Calculated properties

According to r2SCAN meta-GGA, Ti substituting for Sc (site 3 of 4) in YSc4InN6 [P3m1] (1 in 12) has an energy of substitution of 0.65 eV.
At the HSE06 hybrid DFT level, Sc3SiSe2 [#71] shows a near-Fermi-level density of states (DOS, window half-width ≈ 0.2 eV) of 0.268 states/eV per atom.
At the DFT-LDA level, the (001) surface of LuPO4 [I41/a] (13.7 Å film) (remark: doubtful: it includes the strain energy of another functional's geometry) shows a specific surface energy of 1.06 J/m2.
At the HSE06 hybrid DFT level, Mg2ScTaO6 [#146] shows a theoretical widest gap in the density of states around EF of 6.147 eV and a theoretical occupied-unoccupied gap of 6.147 eV.